Calculated properties

- SrCd2Ga2 in I4/mmm: r2SCAN phonon-limited in-plane resistivity ρ_ab at room temperature 14.66 μΩ-cm, phonon resistivity ρ_ph parallel to c at room temperature 8.529 μΩ-cm, electron-phonon mass enhancement parameter λ 0.341, electron mean free path (EMFP) at room temperature 12.78 nm
- Hf4N3 in I4/mmm, on the lattice of Nb4N3: PBEsol phonon-limited in-plane resistivity ρ_ab at room temperature 27.18 μΩ-cm, phonon resistivity ρ_ph parallel to c at room temperature 24.18 μΩ-cm, electron-phonon mass enhancement parameter λ 0.571, electron mean free path (EMFP) at room temperature 5.624 nm